Calculated properties

r²SCAN+U run on W3UK2O12 [R-3m] finished: calculated E_g = 0.00 eV
DFT (r2SCAN) run on GaScMgO4 [Imma] finished: ⟨q_Bader⟩(Mg) = 1.75 e, ⟨q_Bader⟩(Sc) = 2.08 e, ⟨q_Bader⟩(Ga) = 1.94 e, ⟨q_Bader⟩(O) = -1.44 e
r²SCAN+rVV10 shifted to the HSE06 gap run on TiBa2Se5 [P21/c] finished: long-wavelength index of refraction = 2.70, high-frequency dielectric constant ε_∞ = 7.29, real part of the complex refractive index at 589 nm = 3.19, double refraction at long wavelengths = 0.268, Δn(589 nm) = 0.593, absorption threshold for vertical transitions at α = 1 μm⁻¹ = 2.33 eV
DFT (r2SCAN) run on YIr2B2 [Fddd] finished: yttrium 4d occupation number per atom = 1.8, centroid of the occupied Y 4d PDOS (E_F = 0) = -3.42 eV, iridium 5d occupation number per atom = 7.8, centroid of the occupied Ir 5d PDOS (E_F = 0) = -4.20 eV, boron 2p occupation number per atom = 2.5, centroid of the occupied B 2p PDOS (E_F = 0) = -4.65 eV
r²SCAN+rVV10 run on Ag2In2SeS3 [C2] finished: B/G = 4.47, compressional wave velocity = 3.83 km/s, transverse acoustic velocity = 1.59 km/s, Debye sound velocity v_D = 1.80 km/s, θ_Debye = 183 K, minimum lattice thermal conductivity κ_min = 0.46 W/(m K)
r²SCAN+rVV10 run on La7C3I10 [P-1] finished: lanthanum 5d occupation number per atom = 2.0, lanthanum 4f occupation number per atom = 0.2, centroid of the occupied La 4f PDOS (E_F = 0) = -2.89 eV, carbon 2p occupation number per atom = 3.0, iodine 5p occupation number per atom = 5.2, centroid of the occupied I 5p PDOS (E_F = 0) = -4.35 eV
DFT (r2SCAN) run on In4CuRhSc2 [Amm2] finished: orbital-resolved DOS at E_F for Sc 3d (eV⁻¹ per Sc atom) = 0.79, orbital-resolved DOS at E_F for Rh 4d (eV⁻¹ per Rh atom) = 0.29, orbital-resolved DOS at E_F for Cu 3d (eV⁻¹ per Cu atom) = 0.066, orbital-resolved DOS at E_F for In 5s (eV⁻¹ per In atom) = 0.026, orbital-resolved DOS at E_F for In 5p (eV⁻¹ per In atom) = 0.25
DFT (r2SCAN) run on Sc5SeS5 [C2/m] finished: second-order elastic constant C46 = -1.8 GPa